Simulation summary

CO adsorbed on Ru(10-11); rev-vdW-DF2; shortest C–Ru bond length between adsorbate and surface: 2.20 angstrom; d(C–O) in the adsorbate: 1.21 angstrom